Computed values

At the PW91 level, hafnium titanate (I41/a, no. 88) (remark: doubtful: the cell and its end members may not have kept one structure) shows an enthalpy of mixing ΔH_mix from the P42/nmc end members HfO2 and TiO2 of -62.61 meV atom⁻¹.
According to DFT-r2SCAN, HfTi3O8 (I-42m) (remark: doubtful: it includes the strain energy of another functional's geometry) has an enthalpy of mixing ΔH_mix from the P42/nmc end members HfO2 and TiO2 of -11.28 meV atom⁻¹.